formula, symmetry, system, theory, remark, result
BaPdNiO4, Imma, "lanthanum on the barium site (La_Ba), 1 in 4", HSE, "doubtful: the moment doesn't fit the electron count, so bands are partly filled on this k-mesh", theoretical largest Eg near the Fermi energy 0.235 eV; theoretical energy gap between occupied and unoccupied states 0.000 eV; net spin magnetisation per cell 8 μB; largest local magnetic moment (spin contribution) 1.699 μB
B5P2AsSb2, C2, "(100) facet, 15.3 Å film", SG4, -, EA 4.41 eV
Ca2VO3, C2/m, "neutral calcium-site vacancy (v_Ca), 48-atom cell", DD-RSH-CAM, -, theoretical energy gap between occupied and unoccupied states 1.321 eV; net spin magnetisation per cell 0.000 μB; largest local magnetic moment (spin contribution) 2.443 μB
ordered Hf0.25Ti0.75TaSi, Amm2, -, SG4, -, E_f -0.63 eV/atom